Relaxed structures from a DFT study of interstitial H near the interface of HfSiO4 on Si(001)

They can include metastable forms and reference structures, such as a clean host or a free molecule. Learned potentials proposed many of the starting structures, and made any amorphous part.

A periodic cell (H5Hf19O88Si123, charge -1), relaxed in r2SCAN:
235
Lattice="10.8885 0 0 0 10.8885 0 -1.2979 0.0441 32.6726" pbc="T T T"
O 9.258 1.438 0.14
O 1.216 3.947 0.058
O 3.605 6.827 0.072
Si 4.838 5.782 0.43
Si 5.636 10.251 0.429
Si 0.259 5.231 0.452
Si 8.116 2.507 0.635
Si 7.444 8.658 0.61
Si 10.362 0.354 0.686
Si 2.292 2.894 0.74
Si 2.559 7.933 0.719
Si 9.34 4.189 1.73
Si 6.491 1.242 1.758
Si 6.465 6.882 1.784
Si 3.854 9.539 1.843
Si 3.858 4.159 1.895
Si 9.2 9.575 1.873
Si 1.055 1.422 2.037
Si 1.116 6.733 2.055
Si 5.204 2.695 3.141
Si 7.901 5.499 3.082
Si 2.482 0.007 3.222
Si 10.571 8.181 3.214
Si 7.868 0.03 3.271
Si 10.594 2.854 3.285
Si 5.139 8.16 3.27
Si 2.519 5.436 3.378
Si 6.575 4.095 4.489
Si 3.82 1.397 4.568
Si 9.237 1.43 4.592
Si 9.204 6.827 4.559
Si 1.094 9.534 4.56
Si 6.514 9.54 4.613
Si 1.095 4.11 4.679
Si 3.837 6.836 4.687
Si 5.163 0.037 5.948
Si 10.627 0.04 5.91
Si 7.89 2.777 5.942
Si 5.231 5.438 5.935
Si 2.458 2.719 5.977
Si 10.59 5.498 5.952
Si 2.438 8.206 5.976
Si 7.877 8.177 5.96
Si 1.088 1.364 7.331
Si 6.534 1.403 7.295
Si 3.837 4.104 7.294
Si 9.252 4.121 7.32
Si 1.068 6.846 7.311
Si 6.544 6.808 7.34
Si 3.805 9.574 7.326
Si 9.266 9.561 7.275
Si 7.901 0.028 8.635
Si 2.457 5.477 8.633
Si 2.451 0.025 8.706
Si -0.276 2.749 8.674
Si 5.186 2.756 8.662
Si 7.907 5.46 8.709
Si -0.275 8.211 8.66
Si 5.167 8.196 8.675
Si 3.839 1.408 10.027
Si 9.232 1.38 10.025
Si 1.114 4.119 10.009
Si 3.785 6.84 10.024
Si 9.27 6.851 10.033
Si 1.085 9.535 10.047
Si 6.557 9.56 10.023
Si 6.526 4.099 10.059
Si -0.286 0.016 11.367
Si 5.201 0.046 11.38
Si 7.858 2.703 11.42
Si 2.501 2.79 11.371
Si -0.238 5.493 11.365
Si 5.158 5.5 11.378
Si 2.436 8.177 11.429
Si 7.907 8.195 11.4
Si 1.133 1.38 12.638
Si 9.262 4.12 12.658
Si 6.512 6.848 12.748
Si 3.849 9.566 12.72
Si 3.832 4.165 12.779
Si 1.08 6.813 12.823
Si 9.262 9.556 12.769
Si 6.495 1.359 12.854
Si -0.22 2.75 13.925
Si 2.471 0.045 14.028
Si 7.867 5.419 14.029
Si 5.184 8.245 14.136
Si 5.128 2.798 14.189
Si 2.481 5.488 14.2
Si -0.301 8.187 14.165
Si 7.869 10.821 14.183
Si 9.317 1.422 15.267
Si 1.065 4.036 15.408
Si 9.103 6.829 15.432
Si 1.187 9.555 15.417
Si 3.69 1.429 15.496
Si 6.602 4.087 15.537
Si 3.868 6.893 15.546
Si 6.532 9.473 15.683
H 6.542 1.401 16.153
Si -0.116 0.19 16.587
Si 5.468 0.47 16.64
Si -0.514 5.269 16.574
Si 5.63 5.873 16.698
Si 8.329 2.932 16.758
Si 2.019 2.451 16.894
Si 7.327 7.537 16.892
Si 2.776 8.54 16.871
O 9.336 4.167 17.197
O 0.903 1.276 17.348
H 9.99 10.339 17.608
O 0.264 6.077 17.73
O 3.761 9.586 17.692
O 8.213 2.04 18.095
H 5.252 5.498 18.085
O 5.373 0.942 18.201
O 2.009 8.03 18.233
O 2.35 2.991 18.383
O 7.629 7.539 18.506
Hf 0.557 7.127 19.321
O 3.119 0.676 19.68
Si 4.743 1.02 19.659
Hf 3.213 9.396 19.692
O -0.326 0.461 19.835
O 9.91 8.549 19.791
Hf 8.821 1.72 19.952
Hf 1.497 2.099 19.998
O 9.755 5.869 20.037
O 4.097 7.713 20.13
O -0.157 3.254 20.164
O 1.292 9.255 20.244
O 7.508 0.376 20.309
O 5.054 2.45 20.33
O 4.285 5.051 20.288
O 1.878 6.226 20.401
Hf 8.229 7.296 20.375
O 8.28 3.619 20.477
Si -0.207 9.843 20.482
O 5.184 10.535 20.476
Si 9.67 4.375 20.746
Si 3.454 6.366 20.78
O 2.646 3.192 21.128
Si 4.19 3.632 21.055
O 7.583 8.988 21.285
Si 6.598 10.362 21.438
O 7.024 6.226 21.671
O 1.357 0.964 21.912
O 9.309 1.654 22.12
O 3.148 9.763 22.103
O -0.589 9.89 22.054
O 9.92 4.72 22.323
O 3.576 6.561 22.363
O 9.267 7.359 22.378
O 4.848 3.911 22.547
O 5.722 9.247 22.614
Si 2.642 0.292 22.725
O 6.884 0.57 22.653
O 3.797 1.369 22.951
Si 7.985 1.671 23.126
Si 9.626 6.027 23.245
Hf 7.308 8.008 23.205
Hf -0.206 0.394 23.302
Hf 6.513 5.064 23.332
Hf 4.07 8.229 23.291
O 7.284 3.103 23.383
O 5.708 6.968 23.9
O 2.027 8.001 24.035
O 8.218 5.888 24.08
O 1.817 10.918 24.122
Hf 4.568 2.676 24.212
O 0.01 6.168 24.214
O 8.869 0.993 24.36
O 7.806 9.133 24.689
Si 1.309 6.818 24.899
O 5.668 1.29 25.032
O -0.262 10.015 24.959
O 5.608 4.388 25.2
O 2.419 5.673 25.233
O 3.94 9.205 25.17
O 3.007 3.118 25.35
Hf 1.709 9.436 25.712
Hf 8.837 10.326 25.79
Si 2.518 4.394 26.217
O 0.937 7.681 26.222
Si 5.893 1.088 26.594
Si 4.51 9.254 26.688
O 7.432 0.683 26.939
O 1.059 4.274 26.947
O -1.065 1.188 26.96
O 5.636 8.149 27.065
O 5.055 10.71 27.094
Hf 5.702 4.413 27.214
O 1.199 10.629 27.228
O 5.6 2.483 27.323
O 8.974 9.191 27.417
O 3.575 4.616 27.463
O 3.154 9.09 27.543
O 7.623 4.704 27.742
Si 0.201 0.778 27.82
O 1.126 2.015 28.403
Si 5.795 7.647 28.623
Hf 8.402 1.096 28.685
O 5.192 6.137 28.658
Hf 0.595 4.092 28.79
O 9.566 3.207 28.904
Si 8.467 8.898 28.91
Si 8.642 4.599 28.992
O 7.38 7.682 28.998
O 3.535 0.844 29.06
O -0.928 5.613 29.062
O -0.593 0.302 29.189
O 7.836 10.269 29.488
Si 2.308 1.694 29.578
O 5.241 3.799 29.565
O 1.616 5.715 29.649
O 4.906 8.561 29.596
Hf 3.346 9.771 29.646
Hf 3.679 5.043 29.696
O 7.174 2.077 29.799
O -1.091 8.509 29.825
O 2.405 3.306 29.9
O 1.612 8.769 29.926
O 7.718 4.558 30.337
Si 6.547 3.403 30.438
Hf 0.174 7.018 30.392
O 1.575 0.669 30.612
Hf 0.196 10.1 30.736
O 3.984 5.393 31.587
O 3.853 10.264 31.554
O -0.952 6.105 31.722
H 6.574 8.296 31.916
O 6.117 3.199 31.976
O -1.035 10.795 32.046
O 0.405 8.426 32.059
H 1.698 2.233 32.323

A periodic cell (H5Hf19O88Si123, charge -1), relaxed in r2SCAN:
235
Lattice="10.8885 0 0 0 10.8885 0 -1.2979 0.0441 32.6726" pbc="T T T"
O 9.258 1.446 0.133
O 1.217 3.954 0.058
O 3.599 6.828 0.055
Si 4.835 5.787 0.424
Si 5.636 10.261 0.433
Si 0.26 5.239 0.451
Si 8.116 2.516 0.628
Si 7.444 8.671 0.615
Si 10.361 0.364 0.684
Si 2.292 2.902 0.743
Si 2.561 7.937 0.719
Si 9.336 4.201 1.725
Si 6.488 1.258 1.757
Si 6.459 6.893 1.781
Si 3.85 9.549 1.842
Si 3.855 4.171 1.898
Si 9.198 9.589 1.878
Si 1.051 1.431 2.038
Si 1.112 6.744 2.054
Si 5.202 2.708 3.146
Si 7.897 5.513 3.079
Si 2.477 0.017 3.224
Si 10.568 8.194 3.218
Si 7.863 0.047 3.274
Si 10.589 2.867 3.284
Si 5.133 8.172 3.272
Si 2.514 5.449 3.381
Si 6.573 4.114 4.492
Si 3.814 1.409 4.571
Si 9.23 1.45 4.597
Si 9.197 6.841 4.561
Si 1.088 9.549 4.566
Si 6.506 9.556 4.616
Si 1.086 4.124 4.682
Si 3.829 6.853 4.692
Si 10.619 0.059 5.915
Si 5.227 5.457 5.938
Si 5.152 0.05 5.957
Si 2.452 2.734 5.979
Si 7.885 2.799 5.95
Si 10.581 5.513 5.958
Si 2.43 8.223 5.984
Si 7.869 8.193 5.962
Si 1.08 1.384 7.336
Si 6.522 1.426 7.295
Si 3.83 4.123 7.293
Si 9.243 4.143 7.337
Si 6.534 6.83 7.349
Si 1.057 6.863 7.319
Si 3.793 9.588 7.342
Si 9.253 9.582 7.278
Si 7.884 0.051 8.635
Si 2.45 5.492 8.634
Si 2.436 0.045 8.718
Si -0.277 2.769 8.687
Si 5.178 2.78 8.666
Si 7.893 5.487 8.724
Si -0.292 8.231 8.664
Si 5.157 8.212 8.694
Si 3.826 1.436 10.031
Si 9.214 1.404 10.025
Si 1.114 4.145 10.023
Si 3.776 6.84 10.039
Si 9.253 6.885 10.048
Si 6.542 9.594 10.035
Si 6.51 4.121 10.074
Si 1.063 9.553 10.057
Si -0.322 0.033 11.373
Si 5.186 0.088 11.392
Si 7.866 2.743 11.425
Si 2.501 2.812 11.393
Si -0.257 5.511 11.366
Si 5.147 5.51 11.415
Si 2.422 8.188 11.425
Si 7.873 8.221 11.418
Si 1.095 1.408 12.627
Si 9.217 4.196 12.678
Si 3.828 9.588 12.706
Si 3.841 4.154 12.841
Si 1.058 6.835 12.82
Si 6.536 6.833 12.775
Si 9.225 9.583 12.797
Si 6.491 1.417 12.86
Si -0.248 2.803 13.901
Si 2.41 0.04 14
Si 7.717 5.302 14.108
Si 5.181 8.269 14.102
Si 2.452 5.498 14.201
Si -0.352 8.181 14.169
Si 7.844 10.9 14.202
Si 5.139 2.775 14.277
Si 9.285 1.521 15.275
Si 9.037 6.786 15.347
Si 1.036 4.05 15.421
Si 1.102 9.592 15.404
Si 3.635 1.364 15.485
Si 3.853 6.914 15.507
Si 6.521 9.511 15.666
Si 6.167 3.793 16.165
Si -0.173 0.249 16.599
Si -0.554 5.312 16.55
Si 8.302 2.98 16.831
Si 5.586 5.981 16.767
Si 7.35 7.558 16.85
Si 2.71 8.538 16.791
Si 4.882 10.782 16.809
Si 2.004 2.445 16.876
H 5.262 3.134 17.193
O 9.293 4.242 17.244
O 0.869 1.299 17.401
O 3.829 9.632 17.529
O 0.271 6.193 17.649
H 9.929 10.386 17.608
O 5.374 0.751 18.123
O 8.331 1.99 18.113
H 5.129 5.948 18.181
O 2.077 8.183 18.271
O 2.38 2.977 18.365
O 7.665 7.546 18.477
Hf 0.577 7.143 19.287
O 3.152 0.622 19.619
Si 4.787 0.972 19.603
O 9.92 8.544 19.78
Hf 3.194 9.388 19.841
O -0.291 0.425 19.854
Hf 1.513 2.071 19.943
Hf 8.86 1.696 19.971
O 9.806 5.864 20.008
O 4.144 7.714 20.121
O 5.094 2.419 20.23
O -0.116 3.239 20.152
O 7.519 0.365 20.31
O 4.329 5.025 20.258
O 1.935 6.215 20.302
Hf 8.244 7.278 20.336
O 1.284 9.188 20.342
O 8.322 3.61 20.464
Si -0.213 9.816 20.517
O 5.201 10.517 20.483
Si 9.712 4.368 20.72
Si 3.497 6.34 20.737
Si 4.234 3.59 20.996
O 2.698 3.132 21.081
O 7.593 8.964 21.268
Si 6.622 10.344 21.438
O 7.046 6.203 21.646
O 1.383 0.93 21.897
O 9.348 1.642 22.133
O 3.169 9.739 22.053
O -0.614 9.877 22.079
O 9.962 4.713 22.297
O 3.586 6.54 22.322
O 9.29 7.343 22.35
O 4.898 3.855 22.492
O 5.738 9.223 22.611
Si 2.666 0.271 22.71
O 6.919 0.542 22.66
O 3.836 1.327 22.926
Si 8.02 1.646 23.131
Si 9.655 6.016 23.219
Hf 7.34 7.978 23.183
Hf -0.177 0.379 23.313
Hf 6.549 5.023 23.301
Hf 4.115 8.175 23.301
O 7.329 3.085 23.372
O 5.727 6.935 23.879
O 2.066 7.981 24.02
O 8.243 5.871 24.05
O 1.857 10.878 24.107
Hf 4.581 2.661 24.186
O 0.034 6.166 24.192
O 8.898 0.97 24.366
O 7.847 9.101 24.664
Si 1.337 6.802 24.881
O 5.69 1.291 25.014
O -0.23 10.002 24.964
O 5.624 4.367 25.165
O 2.442 5.65 25.205
O 3.975 9.179 25.158
O 3.018 3.098 25.322
Hf 1.744 9.415 25.72
Hf 8.861 10.293 25.789
Si 2.535 4.374 26.197
O 0.968 7.659 26.206
Si 5.916 1.081 26.576
Si 4.533 9.25 26.681
O 7.447 0.652 26.922
O -1.051 1.165 26.949
O 1.077 4.262 26.927
O 5.668 8.158 27.064
O 5.054 10.718 27.071
Hf 5.718 4.407 27.195
O 1.215 10.617 27.22
O 5.639 2.478 27.306
O 3.596 4.597 27.437
O 8.989 9.156 27.409
O 3.17 9.08 27.523
O 7.635 4.709 27.724
Si 0.215 0.764 27.815
O 1.136 2.006 28.393
O 5.196 6.134 28.636
Si 5.81 7.64 28.62
Hf 8.414 1.086 28.672
Hf 0.608 4.089 28.773
O 9.577 3.203 28.878
Si 8.481 8.881 28.908
Si 8.656 4.596 28.974
O -0.913 5.607 29.049
O 7.393 7.667 29.003
O 3.542 0.837 29.054
O -0.583 0.291 29.181
O 5.258 3.797 29.543
O 7.847 10.257 29.468
Si 2.316 1.689 29.573
O 1.63 5.712 29.631
O 4.916 8.555 29.587
Hf 3.691 5.038 29.69
Hf 3.358 9.768 29.655
O 7.187 2.069 29.783
O -1.077 8.503 29.824
O 2.416 3.303 29.885
O 1.625 8.771 29.923
O 7.732 4.551 30.318
Si 6.56 3.397 30.423
Hf 0.192 7.016 30.395
O 1.581 0.671 30.61
Hf 0.203 10.101 30.743
O 3.983 5.394 31.578
O 3.86 10.264 31.551
O -0.942 6.106 31.714
H 6.572 8.314 31.918
O 6.124 3.199 31.958
O -1.037 10.802 32.039
O 0.408 8.431 32.055
H 1.699 2.244 32.324

A periodic cell (H5Hf19O88Si123, net moment 1 μB), relaxed in r2SCAN:
235
Lattice="10.8885 0 0 0 10.8885 0 -1.2979 0.0441 32.6726" pbc="T T T"
O 9.233 1.434 0.132
O 1.188 3.946 0.063
O 3.572 6.818 0.059
Si 4.809 5.78 0.437
Si 0.237 5.234 0.456
Si 5.617 10.254 0.452
Si 8.092 2.507 0.626
Si 7.418 8.656 0.629
Si 10.34 0.354 0.682
Si 2.263 2.893 0.749
Si 2.539 7.933 0.724
Si 9.31 4.191 1.731
Si 6.468 1.25 1.766
Si 6.433 6.881 1.798
Si 3.828 4.158 1.905
Si 3.828 9.538 1.855
Si 9.178 9.579 1.882
Si 1.025 1.42 2.045
Si 1.088 6.738 2.06
Si 7.87 5.495 3.093
Si 2.449 0.004 3.234
Si 5.174 2.693 3.156
Si 10.541 8.181 3.228
Si 7.841 0.034 3.282
Si 10.56 2.853 3.292
Si 5.106 8.158 3.288
Si 2.487 5.438 3.388
Si 6.543 4.095 4.507
Si 3.788 1.393 4.584
Si 9.205 1.434 4.61
Si 9.172 6.824 4.573
Si 1.062 9.533 4.579
Si 6.483 9.542 4.627
Si 1.06 4.109 4.69
Si 3.802 6.836 4.706
Si 10.593 0.04 5.928
Si 5.126 0.032 5.97
Si 2.423 2.717 5.991
Si 7.856 2.777 5.965
Si 5.196 5.436 5.953
Si 10.555 5.495 5.971
Si 2.402 8.205 5.999
Si 7.843 8.175 5.974
Si 6.495 1.402 7.315
Si 3.8 4.101 7.312
Si 9.216 4.121 7.349
Si 1.03 6.844 7.334
Si 9.229 9.559 7.293
Si 1.053 1.364 7.35
Si 6.508 6.807 7.36
Si 3.768 9.568 7.357
Si 2.409 0.023 8.731
Si 7.86 0.024 8.651
Si -0.309 2.744 8.699
Si 5.146 2.755 8.684
Si 2.42 5.472 8.651
Si 7.868 5.465 8.734
Si -0.316 8.21 8.681
Si 5.13 8.184 8.704
Si 9.193 1.371 10.044
Si 1.079 4.121 10.033
Si 6.519 9.557 10.044
Si 3.798 1.408 10.051
Si 6.485 4.099 10.082
Si 3.746 6.822 10.057
Si 9.229 6.858 10.063
Si 1.041 9.531 10.074
Si 5.158 0.039 11.392
Si 7.826 2.705 11.425
Si 2.458 2.787 11.394
Si -0.275 5.495 11.38
Si 5.116 5.479 11.417
Si 2.395 8.17 11.443
Si 7.864 8.202 11.429
Si -0.341 10.892 11.394
Si 1.074 1.382 12.646
Si 9.225 4.118 12.667
Si 3.802 9.565 12.73
Si 3.792 4.131 12.832
Si 1.043 6.811 12.841
Si 6.468 6.852 12.768
Si 9.214 9.55 12.825
Si 6.467 1.355 12.851
Si -0.26 2.762 13.923
Si 2.415 0.047 13.997
Si 7.841 5.428 14.007
Si 5.143 8.256 14.129
Si 5.116 2.742 14.217
Si 2.438 5.485 14.209
Si -0.343 8.165 14.195
Si 7.824 10.862 14.212
Si 9.297 1.446 15.3
Si 1.029 4.027 15.413
Si 1.133 9.584 15.411
Si 3.639 1.384 15.503
Si 6.549 4.125 15.503
Si 9.064 6.791 15.459
Si 3.834 6.893 15.539
Si 6.507 9.479 15.679
Si -0.133 0.218 16.614
Si -0.535 5.243 16.596
Si 8.273 3.021 16.665
Si 5.594 5.891 16.695
Si 2.732 8.548 16.791
Si 4.888 10.791 16.788
Si 2.002 2.457 16.867
Si 7.299 7.536 16.875
O 9.338 4.11 17.3
O 0.885 1.3 17.412
O 3.841 9.666 17.548
H 9.962 10.368 17.631
O 0.299 6.116 17.691
H 7.043 1.602 18.024
O 5.419 0.841 18.09
O 7.882 2.114 18.07
H 5.217 5.482 18.07
O 2.393 3.008 18.348
O 2.081 8.195 18.263
O 7.61 7.554 18.498
Hf 0.588 7.164 19.276
O 3.166 0.661 19.584
Si 4.785 1.015 19.588
O -0.321 0.469 19.828
O 9.926 8.571 19.751
Hf 3.2 9.415 19.828
Hf 1.537 2.111 19.933
Hf 8.892 1.745 20.019
O 9.806 5.905 19.996
O -0.112 3.269 20.138
O 4.152 7.741 20.088
O 5.106 2.463 20.203
O 4.334 5.059 20.242
O 7.522 0.439 20.263
O 1.939 6.262 20.322
Hf 8.238 7.311 20.343
O 1.284 9.252 20.31
O 8.339 3.652 20.397
O 5.22 10.552 20.436
Si -0.219 9.849 20.488
Si 9.723 4.416 20.7
Si 3.511 6.378 20.729
Si 4.25 3.63 20.993
O 2.713 3.168 21.067
O 7.62 9.027 21.247
Si 6.622 10.377 21.418
O 7.045 6.249 21.642
O 1.389 0.958 21.867
O 3.185 9.777 22.023
O -0.621 9.92 22.049
O 9.31 1.674 22.062
O 9.943 4.741 22.28
O 3.627 6.574 22.311
O 9.296 7.38 22.338
O 4.909 3.886 22.486
O 6.916 0.595 22.617
O 5.748 9.265 22.575
Si 2.675 0.305 22.688
O 3.839 1.367 22.904
Si 8.012 1.689 23.114
Si 9.658 6.051 23.208
Hf 7.354 8.029 23.179
Hf -0.159 0.389 23.311
O 7.354 3.138 23.347
Hf 6.543 5.07 23.324
Hf 4.128 8.216 23.294
O 5.743 6.994 23.884
O 8.248 5.917 24.044
O 2.087 8.002 24.002
O 1.861 10.9 24.079
Hf 4.567 2.698 24.192
O 0.049 6.191 24.159
O 8.926 1.015 24.318
O 7.842 9.177 24.638
Si 1.349 6.825 24.861
O -0.228 10.027 24.935
O 5.698 1.328 24.99
O 3.988 9.215 25.142
O 5.618 4.4 25.152
O 2.442 5.667 25.194
O 3.004 3.119 25.321
Hf 1.767 9.433 25.72
Hf 8.873 10.337 25.792
Si 2.524 4.398 26.2
O 0.97 7.685 26.181
Si 5.919 1.112 26.557
Si 4.541 9.275 26.672
O 7.456 0.7 26.899
O -1.046 1.183 26.933
O 1.065 4.289 26.925
O 5.07 10.741 27.05
O 5.663 8.171 27.05
Hf 5.707 4.434 27.211
O 1.209 10.64 27.193
O 5.617 2.504 27.281
O 3.586 4.622 27.433
O 8.985 9.173 27.384
O 3.165 9.111 27.495
O 7.626 4.72 27.728
Si 0.218 0.784 27.807
O 1.139 2.024 28.383
O 5.188 6.155 28.637
Si 5.806 7.66 28.611
Hf 8.415 1.111 28.668
Hf 0.602 4.105 28.774
O 9.57 3.209 28.876
Si 8.483 8.895 28.889
Si 8.648 4.603 28.98
O 7.392 7.684 28.983
O 3.544 0.852 29.05
O -0.922 5.613 29.053
O -0.582 0.306 29.169
O 7.847 10.274 29.441
O 5.254 3.819 29.528
Si 2.317 1.704 29.569
O 1.62 5.725 29.633
O 4.914 8.585 29.569
Hf 3.679 5.056 29.702
Hf 3.354 9.791 29.673
O 7.168 2.08 29.764
O -1.078 8.515 29.807
O 2.413 3.318 29.883
O 1.623 8.788 29.921
O 7.724 4.552 30.322
Si 6.546 3.403 30.421
Hf 0.179 7.024 30.406
O 1.58 0.68 30.598
Hf 0.196 10.112 30.74
O 3.968 5.394 31.588
O 3.846 10.266 31.564
O -0.953 6.106 31.718
O 6.105 3.19 31.95
H 6.541 8.297 31.931
O -1.052 10.806 32.032
O 0.397 8.437 32.053
H 1.669 2.234 32.328

A periodic cell (H5Hf19O88Si123, net moment 1 μB), relaxed in r2SCAN:
235
Lattice="10.8885 0 0 0 10.8885 0 -1.2979 0.0441 32.6726" pbc="T T T"
O 1.174 3.951 0.046
O 3.569 6.822 0.044
O 9.228 1.447 0.124
Si 0.231 5.245 0.437
Si 4.81 5.787 0.418
Si 5.617 10.265 0.438
Si 8.088 2.519 0.616
Si 7.415 8.67 0.608
Si 10.335 0.368 0.671
Si 2.253 2.902 0.729
Si 2.543 7.935 0.723
Si 6.458 1.264 1.745
Si 9.303 4.209 1.709
Si 6.425 6.898 1.775
Si 3.825 9.553 1.837
Si 3.817 4.171 1.881
Si 9.169 9.593 1.861
Si 1.015 1.438 2.03
Si 1.08 6.745 2.045
Si 5.16 2.708 3.126
Si 7.859 5.514 3.062
Si 2.439 0.019 3.207
Si 10.531 8.195 3.199
Si 7.83 0.049 3.256
Si 10.549 2.874 3.269
Si 5.1 8.175 3.264
Si 2.478 5.447 3.367
Si 6.524 4.119 4.465
Si 9.155 6.847 4.539
Si 1.045 9.554 4.542
Si 3.771 1.413 4.551
Si 9.186 1.457 4.577
Si 6.468 9.563 4.6
Si 1.044 4.13 4.666
Si 3.786 6.857 4.674
Si 5.106 0.055 5.934
Si 10.574 0.062 5.886
Si 7.831 2.806 5.92
Si 5.18 5.457 5.914
Si 10.534 5.521 5.935
Si 7.827 8.197 5.94
Si 2.405 2.736 5.958
Si 2.382 8.228 5.958
Si 1.026 1.387 7.307
Si 6.467 1.439 7.269
Si 3.778 4.129 7.269
Si 9.184 4.152 7.301
Si 6.484 6.833 7.317
Si 1.005 6.875 7.292
Si 3.74 9.596 7.312
Si 9.208 9.589 7.251
Si 7.836 0.066 8.595
Si 5.114 2.782 8.646
Si 10.544 2.773 8.64
Si 2.395 5.503 8.601
Si -0.34 8.243 8.641
Si 2.377 0.046 8.69
Si 7.838 5.493 8.694
Si 5.101 8.212 8.652
Si 3.75 1.441 10.007
Si 9.164 1.408 9.993
Si 6.45 4.13 10.039
Si 1.039 4.154 9.962
Si 3.713 6.857 10.007
Si 9.195 6.897 10.014
Si 1.009 9.563 10.042
Si 6.481 9.609 9.97
Si 5.116 0.069 11.337
Si 2.391 2.82 11.342
Si -0.3 5.529 11.32
Si -0.374 0.049 11.356
Si 7.794 2.735 11.382
Si 5.071 5.51 11.373
Si 2.366 8.198 11.411
Si 7.825 8.271 11.356
Si 1.021 1.428 12.633
Si 9.206 4.155 12.605
Si 6.423 6.925 12.677
Si 3.769 9.602 12.695
Si 6.419 1.383 12.79
Si 3.716 4.169 12.768
Si 1.004 6.834 12.798
Si 9.165 9.61 12.772
Si -0.332 2.796 13.943
Si 7.83 5.523 13.899
Si 2.385 0.089 13.988
Si 5.043 2.773 14.131
Si -0.38 8.219 14.123
Si 5.102 8.281 14.116
Si 2.38 5.501 14.203
Si 7.761 10.902 14.185
Si 6.427 4.28 15.245
Si 9.161 1.52 15.303
Si 0.974 4.048 15.439
Si 9.033 6.864 15.385
Si 1.06 9.626 15.365
Si 3.634 1.424 15.487
Si 3.768 6.927 15.532
Si 6.469 9.506 15.668
Si -0.241 0.238 16.59
Si -0.595 5.334 16.567
Si 5.561 5.916 16.649
Si 2.65 8.599 16.8
Si 4.862 10.815 16.802
Si 1.966 2.438 16.883
Si 7.287 7.554 16.883
Si 8.445 2.867 17.105
O 0.895 1.23 17.298
O 9.188 4.33 17.253
H 7.023 3.03 17.49
O 3.79 9.686 17.496
O 0.246 6.228 17.637
H 9.946 10.305 17.605
H 5.222 5.393 17.996
O 5.366 0.803 18.104
O 9.121 1.876 18.185
O 2.011 8.277 18.28
O 2.34 2.936 18.378
O 7.647 7.518 18.491
Hf 0.603 7.115 19.311
Si 4.819 0.971 19.615
O 3.186 0.615 19.652
O 9.961 8.527 19.82
O -0.145 0.36 19.944
Hf 3.203 9.388 19.895
Hf 1.575 2.077 20.041
O 9.842 5.839 20.031
O 4.186 7.712 19.996
Hf 9.004 1.62 20.113
O 5.15 2.415 20.236
O 2.024 6.159 20.205
O 7.577 0.343 20.282
O -0.024 3.246 20.279
O 4.433 5.024 20.252
O 8.388 3.545 20.443
Hf 8.272 7.261 20.358
O 1.333 9.047 20.482
O 5.254 10.514 20.473
Si -0.138 9.749 20.605
Si 3.572 6.345 20.669
Si 9.744 4.35 20.759
Si 4.323 3.601 21.016
O 2.785 3.155 21.116
O 7.634 8.954 21.272
Si 6.673 10.34 21.434
O 7.098 6.184 21.659
O 1.445 0.939 21.971
O 3.229 9.75 22.075
O 9.436 1.636 22.213
O 3.633 6.606 22.245
O -0.57 9.858 22.155
O 9.932 4.706 22.337
O 9.324 7.343 22.356
O 4.972 3.859 22.513
O 6.99 0.551 22.642
O 5.781 9.231 22.616
Si 2.729 0.269 22.767
O 3.901 1.325 22.955
Si 8.075 1.636 23.185
Si 9.682 6.029 23.246
Hf 7.379 7.981 23.199
Hf 6.607 5.016 23.346
Hf 4.164 8.174 23.323
Hf -0.113 0.356 23.393
O 7.407 3.087 23.405
O 5.759 6.931 23.881
O 2.124 7.97 24.043
O 8.277 5.914 24.091
Hf 4.627 2.667 24.218
O 0.08 6.17 24.188
O 1.922 10.858 24.161
O 8.938 0.944 24.411
O 7.88 9.103 24.674
Si 1.387 6.787 24.89
O 5.757 1.296 25.015
O -0.182 9.98 25.02
O 5.662 4.372 25.177
O 2.481 5.62 25.19
O 4.03 9.175 25.175
O 3.055 3.076 25.343
Hf 1.798 9.389 25.773
Hf 8.896 10.266 25.833
Si 2.561 4.359 26.204
O 1.022 7.625 26.228
Si 5.957 1.083 26.583
Si 4.582 9.256 26.697
O 7.479 0.635 26.942
O 1.098 4.256 26.924
O -1.022 1.141 26.962
O 5.721 8.177 27.094
O 5.071 10.736 27.073
Hf 5.741 4.415 27.224
O 5.677 2.483 27.302
O 1.239 10.582 27.274
O 3.615 4.597 27.444
O 8.998 9.116 27.435
O 3.209 9.071 27.527
O 7.655 4.723 27.74
Si 0.24 0.749 27.837
O 1.157 2.002 28.394
O 5.202 6.147 28.644
Si 5.829 7.647 28.65
Hf 8.435 1.087 28.693
Hf 0.625 4.087 28.772
O 9.593 3.202 28.883
Si 8.493 8.872 28.939
Si 8.676 4.599 28.99
O 3.564 0.839 29.06
O -0.892 5.606 29.058
O 7.405 7.66 29.056
O -0.568 0.296 29.203
O 5.28 3.812 29.524
O 7.864 10.257 29.482
Si 2.337 1.69 29.577
O 1.646 5.711 29.627
O 4.926 8.565 29.606
Hf 3.697 5.044 29.69
Hf 3.364 9.772 29.664
O 7.195 2.07 29.788
O -1.059 8.506 29.844
O 2.433 3.304 29.888
O 1.636 8.765 29.937
O 7.75 4.546 30.332
Si 6.568 3.4 30.42
Hf 0.21 7.018 30.402
O 1.601 0.669 30.611
Hf 0.216 10.104 30.76
O 3.98 5.395 31.58
O 3.851 10.267 31.557
O -0.95 6.119 31.709
O 6.102 3.204 31.946
H 6.537 8.312 31.911
O -1.043 10.815 32.036
O 0.396 8.44 32.065
H 1.657 2.239 32.312
